DFT results

Crystal & System & Theory & Remark & Piezoelectric coefficient d$_{33}$ [pm/V] & Piezoelectric coefficient d$_{31}$ [pm/V] & Piezoelectric coefficient d$_{15}$ [pm/V] & d$_{33}$,f of a substrate-clamped film along the c axis [pm/V] \\
\hline
wurtzite GaN with Sr on 4.17% of the cation sites and Ti on 4.17% of the cation sites & stress-free, one quasi-random Ga44Sr2Ti2N48 cell, single domain & r2SCAN+rVV10 & this method missed its lab check & 3.4 & -1.6 & -3.6 & 2.40 \\